DFT results

transition-state theory on r2SCAN+rVV10 predicts that the etch step *AlF + *N + HF(g) + H2O(g) → *AlF-F + *N-H + H2O(g), where F is shared with Al (HF splitting its H-F bond over AlF and N, with H2O as the proton's relay) on AlN(10-10) with each surface Al terminated by one F and each surface N by one H (0.93 nm² surface cell) (remark: not checked against measurements; the products lie above the transition state) has a log10(k/s⁻¹) for barrier crossing from the adsorbed state at 25 °C of -25.5, a log10(k/s⁻¹) for barrier crossing from the adsorbed state at 250 °C of -10.1 and a log10(k/s⁻¹) for barrier crossing from the adsorbed state at 600 °C of -1.9.
transition-state theory on HSE06-D3(BJ)//r2SCAN+rVV10 predicts that the ligand transfer F* + HCOOH → HCOO* + HF, which hands HCOO to a top Sc atom (originally bonded to 5 F) on five-coordinate site of ScF₃(100) (1.62 nm² surface cell) (remark: r2SCAN+rVV10 missed its lab check on barriers; a lower path may exist) has a log10(k/s⁻¹) from the adsorbed state at 150 °C of -9.5, a log10(k/s⁻¹) from the adsorbed state at 250 °C of -5.3 and a log10(k/s⁻¹) from the adsorbed state at 350 °C of -2.5.
transition-state theory on rev-vdW-DF2//r2SCAN+rVV10 predicts that the etch step *Ga + *OH + HF(g) + NH3(g) → *Ga-F + H2O(g) + NH3(g) (HF turning OH into H2O, with NH3 as the proton's relay) on GaAs (110) slab with every top Ga bonded to one OH and every top As to one H (1.35 nm² surface cell) (remark: not checked against measurements; a lower path may exist; the products lie above the transition state; the surface is metastable, as it has a lower form) has a log10(k/s⁻¹) from the adsorbed state at 25 °C of 8.2, a log10(k/s⁻¹) from the adsorbed state at 250 °C of 9.8 and a log10(k/s⁻¹) from the adsorbed state at 600 °C of 10.6.
transition-state theory on HSE06-D3(BJ)//r2SCAN+rVV10 gives the etch step (*N)2SnF2 + HF(g) + H2O(g) → (*N)SnF3···*NH + H2O(g) (HF adding across the Sn-N back bond, with H2O as the proton's relay; once the site has reacted with 1 HF; Sn in place of the reacting Si atom; the site also has a dative bond to *NH2) on β-Si3N4(0001) with 6.0 NH2 and 6.0 NH per nm² (1.50 nm² cell) (remark: r2SCAN+rVV10 missed its lab check on barriers; a proton is already shared or passed in the adsorbed state) a log10(k/s⁻¹) for barrier crossing from the adsorbed state at 25 °C of -0.4, a log10(k/s⁻¹) for barrier crossing from the adsorbed state at 250 °C of 4.6 and a log10(k/s⁻¹) for barrier crossing from the adsorbed state at 600 °C of 7.3.